Simulation summary

Calculations on the gas-phase dissociative electron attachment e⁻ + PdCp(OH) → PdCp + OH⁻ with PBE0-D3(BJ)//ωB97X-D3(BJ) (remark: not checked against measurements; a ground state's spin is unsure; a structure keeps a stray imaginary mode) yield a reaction threshold energy from thermochemistry at 0 K of 1.12 eV.